Computed values

r²SCAN predicts that LiCaP (space group F-43m) has a D_calc of 2.27 g/cm³ and an E_coh per atom of 3.29 eV atom⁻¹.

r²SCAN predicts that Ta2CoBe3 (space group P6_3/mmc) has a theoretical energy gap of 0.00 eV.

r²SCAN predicts that Y2Rh2In (space group P4/mbm) has a modulus of rigidity of 34 GPa and an elastic modulus (E) of 92 GPa.

r²SCAN gives Cr4NiB4H (space group Imm2) a bulk modulus B_0 of 239 GPa.

GGA-PBE predicts that LaGdFeSi2 (space group C2/m) has a net spin moment of 1.44 μB/atom.

DD-r2SCANH with spin-orbit coupling predicts that ZnScInS4 (space group Imma) has a difference between the lowest direct and fundamental band gaps (E_dir − E_g) in DD-r2SCANH of 0.00 eV.

r²SCAN predicts that Na4NpO5 (space group I4/m) has a modulus of rigidity of 39.8 GPa and an elastic modulus (E) of 97 GPa.

r2SCAN+rVV10 predicts that Na2MgF4 (space group I4/mmm) has a D_calc of 2.84 g/cm³, a signed distance to the hull of all other phases (positive above) of 64 meV atom⁻¹ and an E_coh per atom of 4.41 eV atom⁻¹.

r²SCAN gives ordered Ba0.5Sr0.5NpO3 (space group Cmmm) a D_calc of 7.93 g/cm³, a signed distance to the hull of all other phases (positive above) of 49 meV atom⁻¹ and an E_coh per atom of 6.34 eV atom⁻¹.

r²SCAN gives strontium pyrotantalate (space group Cmcm) a negative of the energy of reaction with solid silicon of 0.78 eV per Si atom and a mass of Si taken up in step 1 relative to initial sample mass of 10.7 %.

r²SCAN gives Li2TiV2O5 (space group C2/m) a D_calc of 4.58 g/cm³, a signed distance to the hull of all other phases (positive above) of -6 meV atom⁻¹ and an E_coh per atom of 5.80 eV atom⁻¹.

r²SCAN predicts that RbCu2I3 (space group Cmcm) has a net spin moment of 0.00 μB/atom.